According to HSE, Hf2CBi (P63/mmc) (remark: doubtful: it includes the strain energy of another functional's geometry) has a formation energy of -0.7 eV per atom. At the MS1 level, N-site S (S_N) (site 2 of 3) in Hf3Zr2TiN6 (#164) (substitution level 1/24) shows a density of states within about 0.4 eV of the Fermi level of 0.310 states/eV per atom. According to GGA-PBEsol, a neutral Co-on-Ir antisite in IrRhCo2 (I-4m2) (36-atom cell) has a density of states within about 0.4 eV of the Fermi level of 1.418 states/eV per atom, a spin polarisation near the Fermi level of -11.43 %, a net spin moment of the cell of 22.77 μB and a largest spin moment on one atom of 1.692 μB. According to PBEsol+DMFT, MnFe3Ni2 (0 0 1) (#12) (d_slab = 10.4 Å) has a largest lasting moment of a d shell in the paramagnet of 3.684 μB and a largest instantaneous moment of a d shell of 3.808 μB. According to SCAN+rVV10, Zr6MoWN12 (#8) (remark: doubtful: it includes the strain energy of another functional's geometry) has a formation energy of -1.5 eV per atom. At the r²SCAN level, ZrCd3 (#221) shows a density of states within about 0.2 eV of the Fermi level of 0.778 states/eV per atom and a mean Fermi velocity of 4.116 10⁵ m/s. According to LDA, Zr2TiGe2 (1 0 0) (#127) (d_slab = 10.4 Å) has a work function of 3.8 eV. According to HSE, MoCr (#227) has a calculated band gap of 0.0 eV.